Computed values

zinc-blende AlP, Sn substituting for P (Sn(P)), defect charge +1, spin moment 2 μB, concentration 1·10²⁰ cm⁻³, neglecting scattering by free electrons and holes by r2SCAN + T-matrix and Boltzmann transport (remark: this method missed its lab check on dopants that give free carriers; the defect's scattering is probably a little low; leaves out scattering by the defect's spin or reorientation; rough, as its electronic state depends on the k-points) → mean phonon scattering rate at 1 THz due solely to defect-induced IFC changes 3.5 ns⁻¹, mean phonon scattering rate at 1.5 THz due solely to defect-induced IFC changes 52 ns⁻¹, mean phonon scattering rate at 2 THz due solely to defect-induced IFC changes 500 ns⁻¹, mean phonon scattering rate at 3 THz due solely to defect-induced IFC changes 130 ns⁻¹, mean phonon scattering rate at 4 THz due solely to defect-induced IFC changes 160 ns⁻¹, mean phonon scattering rate at 6 THz due solely to defect-induced IFC changes 130 ns⁻¹
ZnTe, H interstitial defect (H(i)), defects of charge -1 at 1 × 10²⁰ cm⁻³, no scattering by free electrons or holes by PBEsol (partly with r2SCAN force constants) + T-matrix and Boltzmann transport (remark: the same calculation in r2SCAN missed its lab check on dopants that give free carriers; the defect's scattering is probably a little low; rough, as an atom is too loosely held to be harmonic) → mean phonon scattering rate at 0.5 THz due solely to defect-induced IFC changes 1.5 ns⁻¹, mean phonon scattering rate at 1 THz due solely to defect-induced IFC changes 9.2 ns⁻¹, mean phonon scattering rate at 1.5 THz due solely to defect-induced IFC changes 52 ns⁻¹, mean phonon scattering rate at 2 THz due solely to defect-induced IFC changes 59 ns⁻¹
corundum-type Ga2O3, Zn substituting for Ga (Zn(Ga)), defect charge +1, spin moment 2 μB, concentration 1·10²⁰ cm⁻³, neglecting scattering by free electrons and holes by r2SCAN + T-matrix and Boltzmann transport (remark: this method missed its lab check on dopants that give free carriers; the defect's scattering is probably a little low; leaves out scattering by the defect's spin or reorientation; the change in the bonds probably reaches beyond the atoms calculated; sensitive to a small gap between the defect's levels) → mean phonon scattering rate at 1.5 THz due solely to defect-induced IFC changes 1.0 ns⁻¹, mean phonon scattering rate at 2 THz due solely to defect-induced IFC changes 3.2 ns⁻¹, mean phonon scattering rate at 3 THz due solely to defect-induced IFC changes 25 ns⁻¹, mean phonon scattering rate at 4 THz due solely to defect-induced IFC changes 58 ns⁻¹, mean phonon scattering rate at 6 THz due solely to defect-induced IFC changes 50 ns⁻¹, mean phonon scattering rate at 8 THz due solely to defect-induced IFC changes 130 ns⁻¹
zinc-blende GeSi, Sr substituting for Si (Sr(Si)), host modeled as ordered, neutral charge state, relaxed off-site geometry similar to Sr_i + neighboring vacancy, 1E20 defects/cc by HSE06 (partly with r2SCAN force constants) + T-matrix and Boltzmann transport (remark: the same calculation in r2SCAN missed its lab check; rough, as its electronic state depends on the k-points; the real, disordered material conducts heat much less well; rough, as an atom is too loosely held to be harmonic) → mean phonon scattering rate at 0.5 THz due solely to defect-induced IFC changes 0.13 ns⁻¹, mean phonon scattering rate at 1 THz due solely to defect-induced IFC changes 160 ns⁻¹, mean phonon scattering rate at 1.5 THz due solely to defect-induced IFC changes 10 ns⁻¹, mean phonon scattering rate at 2 THz due solely to defect-induced IFC changes 94 ns⁻¹, mean phonon scattering rate at 3 THz due solely to defect-induced IFC changes 150 ns⁻¹, mean phonon scattering rate at 4 THz due solely to defect-induced IFC changes 110 ns⁻¹